We ran DFT-LDA on Cr3Ge in Cmmm and found that its density of states within about 0.2 eV of the Fermi level is 0.891 states/eV per atom and its mean Fermi velocity is 3.131 10⁵ m/s. When GeHfSiTi in Pm is calculated with GGA-PBE, the density of states within about 0.2 eV of the Fermi level is 0.246 states/eV per atom.